IGZO in R3m, substitutional magnesium on the zinc site, ordered model, neutral, 1e20 defects/cm³ by HSE06 (partly with r2SCAN force constants) + T-matrix and Boltzmann transport (remark: the same calculation in r2SCAN missed its lab check; the real, disordered material conducts heat much less well) → average mass-only phonon-defect scattering rate at 1.5 THz 0.17 ns⁻¹